Computed values

According to DFT (r2SCAN), C$_2$Hf$_4$InSe [P$\bar{6}$m2, no. 187] has a C11 of 306 GPa, a C12 of 72.7 GPa, a C13 of 78.6 GPa, a C33 of 289 GPa and a C44 of 108 GPa.
According to DFT (r2SCAN), Ga$_4$HfRh$_5$ [P4/mmm, no. 123] has a calculated band gap with SOC of 0.00 eV.